Computed values

Within transition-state theory on ωB97M-V//r2SCAN+rVV10, the reaction O-[C5H13O2Si]* + Hf(OtBu)4 → O-Hf(OtBu)3* + [C5H13O2Si]OtBu* (Hf(OtBu)4 = tetrakis(tert-butoxo)hafnium) at a full inhibitor layer of trimethoxy(propyl)silane (bound by Si(nPr)(OMe)3 + H* → SiC5H13O2* + CH4O; 2.5 per nm²) on amorphous HfO2 with 6.7 OH/nm² (1.19 nm² cell, gas at 10 Pa) (remark: not checked against measurements; a higher saddle may lie on the way; an unconfirmed saddle; crowded by its periodic images; one patch of a glass that a learned potential made; other bonds change too; the product can fall back, so it assumes a further step that takes 1 s; with estimated vibrations) is found to have a log10(r_net / s⁻¹) per site at 150 °C, competing reactions neglected of -29.2, a log10(r_net / s⁻¹) per site at 250 °C, competing reactions neglected of -26.4 and a log10(r_net / s⁻¹) per site at 350 °C, competing reactions neglected of -25.6. Within transition-state theory on r2SCAN+rVV10, the reaction [C4H10O3P]* + Ru(PhEt)(Et-chd) → [C4H10O3P]Ru(PhEt)* + Et-chd (Ru(PhEt)(Et-chd) = (1-ethyl-1,4-cyclohexadiene)(ethylbenzene)ruthenium) at a full inhibitor layer of butylphosphonic acid (bound by BuPO3H2 + OH* → PC4H10O3* + H2O; 0.7 per nm²) on model SiOCH: methylated a-SiO2, 2.8 Si-CH3 nm⁻², 1.4 OH nm⁻² (1.45 nm² cell, gas at 10 Pa) (remark: not checked against measurements; from a constrained structure, not a true saddle; one patch of a glass that a learned potential made; the constraint may raise the top; the products lie above the transition state; the slab may have a lower form; with estimated vibrations) is found to have a log10(r_net / s⁻¹) per site at 150 °C, competing reactions neglected of -31.0, a log10(r_net / s⁻¹) per site at 250 °C, competing reactions neglected of -25.1 and a log10(r_net / s⁻¹) per site at 350 °C, competing reactions neglected of -21.0. The reaction AlCl3 → AlCl2* + Cl* at a full inhibitor layer of aniline (bound by aniline → C6H6N* + ½ H2; 1.9 per nm²) on clean (0001) surface of ruthenium (1.57 nm² cell, gas at 10 Pa) was studied in transition-state theory on optB88-vdW//r2SCAN+rVV10 (remark: not checked against measurements; an unconfirmed saddle; with estimated vibrations), where its log10(r_net / s⁻¹) per site at 150 °C, competing reactions neglected equals 4.3, its log10(r_net / s⁻¹) per site at 250 °C, competing reactions neglected equals 4.3 and its log10(r_net / s⁻¹) per site at 350 °C, competing reactions neglected equals 4.3. Within transition-state theory on r2SCAN+rVV10, the reaction N-H* + AlMe2(OiPr) → N-AlMe(OiPr)* + CH4 (AlMe2(OiPr) = isopropoxodimethylaluminium) on non-crystalline Si3N4 with 4.3 surface NH2 and 4.3 surface NH per square nanometer (1.16 nm² cell, gas at 10 Pa) (remark: this method missed its lab check on sticking probabilities; its edge-sharing tetrahedra may be unusually reactive; one patch of a glass that a learned potential made; the slab has a lower form; with estimated vibrations) is found to have a log10(r_net / s⁻¹) per site at 150 °C, competing reactions neglected of -1.9, a log10(r_net / s⁻¹) per site at 250 °C, competing reactions neglected of 1.0, a log10(r_net / s⁻¹) per site at 350 °C, competing reactions neglected of 1.9 and a log10(r_net / s⁻¹) per site at 450 °C, competing reactions neglected of 1.3. Within transition-state theory on optB88-vdW//r2SCAN+rVV10, the reaction Ru(tmm)(CO)3 → Ru(tmm)(CO)2* + CO* (Ru(tmm)(CO)3 = tricarbonyl(trimethylenemethane)ruthenium) at a full inhibitor layer of butylphosphonic acid (bound by BuPO3H2 → PC4H10O3* + ½ H2; 5.9 per nm²), less one molecule per cell, on bare Mo(110) (1.54 nm² cell, gas at 10 Pa) (remark: not checked against measurements; a structure isn't fully relaxed; from a constrained structure, not a true saddle; the final products' energy is unknown; the inhibitors move aside, over an unknown barrier; the reference layer relaxed to a lower form; with estimated vibrations) is found to have a log10(r_net / s⁻¹) per site at 150 °C, competing reactions neglected of -79.9, a log10(r_net / s⁻¹) per site at 250 °C, competing reactions neglected of -65.2 and a log10(r_net / s⁻¹) per site at 350 °C, competing reactions neglected of -55.2. The reaction HfCl4 → HfCl3* + Cl* at a full inhibitor layer of pentanenitrile (bound by BuCN → C5H8N* + ½ H2; 2.7 per nm²) on clean (110) surface of tungsten (1.48 nm² cell, gas at 10 Pa) was studied in transition-state theory on optB88-vdW//r2SCAN+rVV10 (remark: not checked against measurements; from a constrained structure, not a true saddle; the product can fall back, so it assumes a further step that takes 1 s; the top may be a constrained point on the way into the layer; with estimated vibrations), where its log10(r_net / s⁻¹) per site at 150 °C, competing reactions neglected equals -5.5, its log10(r_net / s⁻¹) per site at 250 °C, competing reactions neglected equals -7.1 and its log10(r_net / s⁻¹) per site at 350 °C, competing reactions neglected equals -8.2. The reaction Ru(PhEt)(Et-chd) → Ru(PhEt)* + Et-chd* (Ru(PhEt)(Et-chd) = (1-ethyl-1,4-cyclohexadiene)(ethylbenzene)ruthenium) at a full inhibitor layer of butanethiol (bound by BuSH → C4H9S* + ½ H2; 5.6 per nm²), less one molecule per cell, on bare TiN(100) (1.78 nm² cell, gas at 10 Pa) was studied in transition-state theory on r2SCAN+rVV10 (remark: not checked against measurements; a structure isn't fully relaxed; from a constrained structure, not a true saddle; the final products' energy is unknown; the reference layer relaxed to a lower form; with estimated vibrations), where its log10(r_net / s⁻¹) per site at 150 °C, competing reactions neglected equals -49.7, its log10(r_net / s⁻¹) per site at 250 °C, competing reactions neglected equals -40.5 and its log10(r_net / s⁻¹) per site at 350 °C, competing reactions neglected equals -34.2. Within transition-state theory on rev-vdW-DF2//r2SCAN+rVV10, the reaction O-[C4H12NSi]* + Hf(NMe2)4 → O-Hf(NMe2)3* + [C4H12NSi]NMe2 (Hf(NMe2)4 = tetrakis(dimethylamido)hafnium) at a full inhibitor layer of bis(dimethylamino)dimethylsilane (bound by SiMe2(NMe2)2 + H* → SiC4H12N* + C2H7N; 1.8 per nm²) on amorphous Al2O3 with 7.2 OH/nm² (1.11 nm² cell, gas at 10 Pa) (remark: not checked against measurements; from a constrained structure, not a true saddle; one patch of a glass that a learned potential made; the slab has a lower form; with estimated vibrations) is found to have a log10(r_net / s⁻¹) per site at 150 °C, competing reactions neglected of -28.6, a log10(r_net / s⁻¹) per site at 250 °C, competing reactions neglected of -24.5 and a log10(r_net / s⁻¹) per site at 350 °C, competing reactions neglected of -21.7. Within transition-state theory on r2SCAN+rVV10, the reaction MoCl5 → MoCl4* + Cl* at a full inhibitor layer of butanethiol (bound by BuSH + OH* → C4H9S* + H2O; 4.1 per nm²), less one molecule per cell, on amorphous WO3, OH coverage 4.1 nm⁻² (native WOx model) (1.46 nm² cell, gas at 10 Pa) (remark: not checked against measurements; a product has no bond to the surface, and might desorb; from a constrained structure, not a true saddle; one patch of a glass that a learned potential made; the product can fall back, so it assumes a further step that takes 1 s; with estimated vibrations) is found to have a log10(r_net / s⁻¹) per site at 250 °C, competing reactions neglected of -3.1, a log10(r_net / s⁻¹) per site at 400 °C, competing reactions neglected of -5.0 and a log10(r_net / s⁻¹) per site at 550 °C, competing reactions neglected of -6.5. Within transition-state theory on rev-vdW-DF2//r2SCAN+rVV10, the reaction HfCp(NMe2)3 → C11H22HfN3* + H* (by C-H scission; HfCp(NMe2)3 = (cyclopentadienyl)tris(dimethylamido)hafnium) at a full inhibitor layer of pivalic acid (bound by tBuCOOH → C5H9O2* + ½ H2; 3.4 per nm²), less one molecule per cell, on clean (111) surface of copper (1.48 nm² cell, gas at 10 Pa) (remark: not checked against measurements; an unconfirmed saddle; assumes that the H is carried off; the inhibitors move aside, over an unknown barrier; with estimated vibrations) is found to have a log10(r_net / s⁻¹) per site at 150 °C, competing reactions neglected of -10.3, a log10(r_net / s⁻¹) per site at 250 °C, competing reactions neglected of -8.8 and a log10(r_net / s⁻¹) per site at 350 °C, competing reactions neglected of -7.8. Within transition-state theory on HSE06-D3(BJ)//r2SCAN+rVV10, the reaction O-H* + Ru(tmm)(CO)3 → O-Ru(CO)3(tmm·H)* (Ru(tmm)(CO)3 = tricarbonyl(trimethylenemethane)ruthenium) at a full inhibitor layer of ethanol (bound by EtOH + OH* → C2H5O* + H2O; 4.1 per nm²), less one molecule per cell, on amorphous TiO2 with 4.1 OH/nm² (1.46 nm² cell, gas at 10 Pa) (remark: not checked against measurements; one patch of a glass that a learned potential made; the product can fall back, so it assumes a further step that takes 1 s; with estimated vibrations) is found to have a log10(r_net / s⁻¹) per site at 150 °C, competing reactions neglected of -11.1, a log10(r_net / s⁻¹) per site at 250 °C, competing reactions neglected of -11.1 and a log10(r_net / s⁻¹) per site at 350 °C, competing reactions neglected of -11.6. Within transition-state theory on r2SCAN+rVV10, the reaction O-[C4H12NSi]* + Ru(EtCp)2 → O-Ru(EtCp)* + [C4H12NSi]EtCp (Ru(EtCp)2 = bis(ethylcyclopentadienyl)ruthenium) at a full inhibitor layer of bis(dimethylamino)dimethylsilane (bound by SiMe2(NMe2)2 + H* → SiC4H12N* + C2H7N; 1.4 per nm²), less one molecule per cell, on Cu2O(100) with 5.6 bridging OH per nm² (a model of copper's native oxide) (1.43 nm² cell, gas at 10 Pa) (remark: not checked against measurements; from a constrained structure, not a true saddle; the final products' energy is unknown; with estimated vibrations) is found to have a log10(r_net / s⁻¹) per site at 150 °C, competing reactions neglected of -41.7, a log10(r_net / s⁻¹) per site at 250 °C, competing reactions neglected of -33.7 and a log10(r_net / s⁻¹) per site at 350 °C, competing reactions neglected of -28.4.